Simulation summary

At the r2SCAN ΔSCF level, Ga(Ge)-S(Ge) in germanium (at the measured lattice, charge +1, atom: S with 3 Ge at 2.48 to 2.49 Å and 1 Ga at 2.60 Å, part of the defect) (remark: such values missed their lab check, which had only other elements; one k-point can split like atoms by about 0.3 eV) shows an initial-state part of the S 2p shift (relative to S on Ge's site at charge 0) of 0.90 eV.